formula	space group	system	theory	result
YPSe3S	P-1	T = 300 K	r²SCAN+rVV10	lattice thermal conductivity (a) 1.4 W/(m K); lattice thermal conductivity (b) 0.96 W/(m K); lattice thermal conductivity (c) 0.47 W/(m K)
MnAl2Se2S2	C2	-	r2SCAN	nearest neighbours (Al–S) 2.27 Å; nearest neighbours (Al–Se) 2.39 Å; nearest neighbours (Mn–S) 2.43 Å
B2 YCu	-	-	r2SCAN	phonon energy below which half of the resistivity at 77 K lies 8.4 meV
La3MgNi8	R3m	-	r2SCAN	superconducting temperature at other mu star (0.10) 0.00 K; superconducting temperature at other mu star (0.16) 0.00 K